With r2SCAN+U, we obtain for trigonal NaMo(SO$_4$)$_2$ (P-3, no. 147) an average Bader charge of Na of 0.94 e, an average Bader charge of Mo of 2.14 e, an average Bader charge of S of 4.09 e and an average Bader charge of O of -1.41 e.

With DFT-r2SCAN, we obtain for orthorhombic SrSi$_6$ (Cmcm, no. 63) a 3p orbital population per Si atom (occupied states) of 2.9 and a barycentre of the filled part of the Si 3p band referenced to the Fermi energy of -4.51 eV.

With DFT-r2SCAN, we obtain for orthorhombic Ba$_2$Au$_3$Ga (Fmmm, no. 69) an Au–Ga nearest-neighbor distance of 2.58 Å and a Ba–Au nearest-neighbor distance of 3.45 Å.

Calculations on tetragonal NaLuZn$_2$F$_8$ (I422, no. 97) with r2SCAN+SOC yield a spin splitting ΔE$_{VB}$ of 8 meV, a linear spin-splitting coefficient for holes of 0.08 eV Å and a conduction-band spin splitting Δ$_c$ of 0.00 meV.

Calculations on Hf2Pt3Zn (P4mm) with DFT-r2SCAN yield a density of states at the Fermi level of 0.30 per eV per atom.

Calculations on tetragonal La$_2$Co$_4$AlGe$_3$ (P-4m2, no. 115) with DFT-r2SCAN yield a Bader volume averaged over La sites of 20.6 Å^3, a Bader volume averaged over Co sites of 16.2 Å^3, a Bader volume averaged over Al sites of 9.8 Å^3 and a Bader volume averaged over Ge sites of 19.0 Å^3.

Calculations on tetragonal Y$_3$Co$_2$Ga (P4/mmm, no. 123) with DFT-r2SCAN yield a bulk resistivity times mean free path along the axis where the product is largest of 189 ×10⁻¹⁶ Ω m².

With r2SCAN+rVV10, we obtain for tetragonal In$_2$TaCl$_6$ (I4/mmm, no. 139) a convex hull distance ΔE$_{hull}$ of 46 meV/atom, a cohesive energy of 3.74 eV/atom, a density of 4.37 g/cc and an E$_{form}$ (SOC) of -1.343 eV/atom.

Calculations on monoclinic RbB$_3$N$_2$H$_{12}$ (P2$_1$/c, no. 14) with DFT-r2SCAN yield a convex hull distance ΔE$_{hull}$ of 44 meV/atom, a cohesive energy of 3.58 eV/atom and a density of 1.54 g/cc.

With DFT-r2SCAN, we obtain for tetragonal Ba$_2$ScPt$_4$Ga$_3$ (P-4m2, no. 115) a modulus of the scandium nuclear quadrupole coupling e²Qq/h of 13.3 MHz and a highest ν$_{NQR}$(Sc) of 2.85 MHz.

Calculations on triclinic C$_{30}$H$_{30}$N$_4$O$_8$ (P-1, no. 2) with r2SCAN+rVV10 yield a 2p orbital population per N atom (occupied states) of 3.1 and a band center ε_2p − E$_{VBM}$ of occupied N states of -5.22 eV.

Calculations on rhombohedral Cu$_5$Ge (R32, no. 155) with DFT-r2SCAN yield a reflectivity at 450 nm of 62 %, a reflectivity at 550 nm of 65 %, a reflectivity at 633 nm of 74 % and a reflectivity at 650 nm of 76 %.